Simulation summary

* C3Cr4 (Cmmm, orthorhombic): r2SCAN shear modulus 144 GPa, Young's modulus E 347 GPa
* Mg3Si4O10(O2) (Cc): r2SCAN+rVV10 shear modulus 31 GPa, Young's modulus E 82 GPa
* La2N4W (Aea2, orthorhombic): r2SCAN shear modulus 82 GPa, Young's modulus E 211 GPa
* CuLiSe4Y2 (Pmc21, orthorhombic): r2SCAN shear modulus 26 GPa, Young's modulus E 69 GPa